When perovskite potassium trifluorozincate (element: F, temperature: 800, vacancies: 2) is calculated with PET-MAD corrected by r2SCAN, by classical dynamics, the log₁₀ of the fluorine self-diffusion coefficient (or its upper limit) from molecular dynamics with a DFT-corrected interatomic potential at 800 K with 2% of F sites vacant is -6.75 cm²/s, the log₁₀ σ_F (ionic, 800 K, 2% of F sites vacant, MD with DFT-corrected potential, value or upper limit) is -1.56 S/cm and the E<sub>a</sub> for F diffusion (2% F-site vacancies, DFT-corrected MLIP-MD) is 0.44 eV.
We ran Quantum ESPRESSO (ultrasoft) on Cu/Ni3/Co1/Re1/Zn1 at +2% strain and found that its work function Φ is 4.81 eV and its capping-layer work of separation W<sub>sep</sub> is 5.83 J/m2.
When Pd<sub>2</sub>PtRb<sub>2</sub> (space group R-3m) is calculated with r²SCAN, the net magnetization is 0.00 μ_B/atom.
When ⅓ CN + ⅓ F + ⅓ P on the C face of 3C-SiC(111) is calculated with VASP (PBE), the E<sub>grafting</sub> is 0.624 eV per site, the IE is 9.14 eV and the χ is 7.79 eV.
We ran r²SCAN on BaSiZn (space group P6<sub>3</sub>/mmc) and found that its heat of formation is -0.47 eV atom⁻¹.
When HfO2: polar orthorhombic HfO2 with 2 Si and 2 H added, and 2 Hf removed, structure e6bce6 is calculated with our DFT code (PBEsol), the energy change from the start is -2.88 eV.
When an Ag<sub>2</sub>Si<sub>2</sub>Sr(103) slab (space group I4/mmm) is calculated with PBE, the surface energy σ is 0.89 J/m2.
When strontium magnesium fluoride (space group Cmc2<sub>1</sub>) is calculated with r²SCAN, the calculated density is 3.92 g/cm3, the formation energy with respect to competing phases is 18 meV atom⁻¹ and the cohesive energy per atom is 5.19 eV atom⁻¹. Experimentally, SrMgF4 (Cmcm) has a density of 3.9 g/cm³ (X-ray density, X-ray powder diffraction).
We ran r2SCAN+rVV10 on cesium tin(IV) bromide (space group P6<sub>3</sub>mc) and found that its net magnetization is 0.00 μ_B/atom.
We ran r²SCAN on spinel zinc rhodium oxide and found that its net magnetization is 0.00 μ_B/atom.
We ran r²SCAN on BeSiSr (space group Imma) and found that its calculated density is 3.15 g/cm3, its cohesive energy per atom is 3.58 eV atom⁻¹ and its Fermi-level density of states is 0.324 per eV per atom.
We ran PBEsol on Si(111) with 1/3 ML each of Br, CCH and CH<sub>3</sub> under −2% strain and found that its E<sub>grafting</sub> is -0.186 eV per site.
When In2O3: In2O3 with 3 O and 1 H added, in charge state −1, structure b9f852 is calculated with our DFT code (PBEsol), the energy change from the start is -0.46 eV.
We ran r²SCAN on Nb<sub>3</sub>Si<sub>3</sub>Ti<sub>2</sub> (space group P6<sub>3</sub>/mcm) (remark: the magnetic order is undecided) and found that its net magnetization is 0.11 μ_B/atom.
When BaGeIn<sub>2</sub>Te<sub>6</sub> (space group I422) is calculated with r2SCAN+rVV10, the heat of formation is -0.64 eV atom⁻¹.
We ran HSE06 on CaCuN (space group P42/mmc) and found that its calculated electronic band gap is 1.38 eV.
When PdSn17Se36 (space group P-3m1) is calculated with r2SCAN+rVV10, the atomic volume is 26.1 A^3/atom.
We ran our DFT code (PBE) with saddles on Al with 0.23% Ca, 60 nm grains and Σ5(310) boundaries and found that its activation energy for host-metal diffusion in the solute-covered grain boundary is 1.06 eV, its solute concentration in the grain interior is 0.017 at%, its energy change on segregation is -1.43 eV and its common logarithm of the failure time t<sub>f</sub> in hours is 3.38.
We ran vdW-DF3-opt2 on Ac<sub>2</sub>BiBr<sub>2</sub> (space group R-3m) and found that its calculated density is 7.22 g/cm3, its formation energy with respect to competing phases is 80 meV atom⁻¹ and its Fermi-level density of states is 0.38 per eV per atom.
We ran PBEsol on As<sub>2</sub>Cu<sub>2</sub>Te<sub>2</sub>Zr<sub>3</sub> (space group R-3m) and found that its net magnetization is 0.00 μ_B/atom.
When a LaN<sub>2</sub>Th(10-17) slab (space group R-3m) is calculated with r²SCAN, the surface energy σ is 1.14 J/m2.
We ran VASP (PBE, k-mesh) on the neutral charge state of OV in 3C-SiC under an applied strain of (+2, +2, +2)% and found that its zero-phonon transition energy is 0.9243 eV, its S (Huang-Rhys factor) is 0.964 and its Stark dipole Δμ<sub>z</sub> is -1.34 D.
When the Si(111) surface with 2/3 ML of H and 1/3 ML of Cl at a strain of +1% is calculated with PBEsol, the E<sub>grafting</sub> is -0.232 eV per site.
We ran our DFT code (PBE) on Rh Σ5(310) with Hf and Zr and found that its grain boundary energy (GBE) is 0.461 J/m2, its grain boundary segregation energy is -0.665 eV per solute and its Rice–Wang embrittling potency is -0.263 eV per solute.
When ErFe4Ge2 (space group No. 58) is calculated with r²SCAN (remark: 4f moments left out), the net magnetization is 1.39 μ_B/atom.
When a Cd<sub>3</sub>S<sub>4</sub>Zn(110) slab (space group I-42m) is calculated with HSE06, with the vacuum from r2SCAN+rVV10, the ionization energy I from DFT-HSE06 is 6.68 eV and the EA (HSE06, most stable surface) is 4.26 eV.
We ran effective-mass theory with HSE06 parameters and dopant level, in ionisation statistics on Cd-doped GaP (1×10¹⁷ cm⁻³) under +0.5% strain and found that its freeze-out temperature is 202 K.
When AgCl<sub>4</sub>CuZn (space group Pc) is calculated with r²SCAN, the heat of formation is -0.92 eV atom⁻¹.
We ran r²SCAN on Al<sub>8</sub>BaSr<sub>3</sub> (space group P4mm) and found that its atomic volume is 27.1 A^3/atom.
When AcGa<sub>3</sub>Pd<sub>2</sub> (space group P6/mmm) is calculated with r²SCAN, the atomic volume is 19.2 A^3/atom.
We ran r²SCAN on an AcCaGe<sub>3</sub>(010) slab (space group Cmcm) and found that its WF is 2.32 eV.
When the HoNi4P2 (211) surface (space group No. 136) is calculated with RPBE, the RPBE-calculated hydrogen adsorption energy ΔE_H* is -0.57 eV, the ΔE<sub>ads</sub>(CH<sub>3</sub>) at the RPBE level is 0.67 eV and the ΔE_H* − ΔE_CH<sub>3</sub>* from RPBE is -1.24 eV.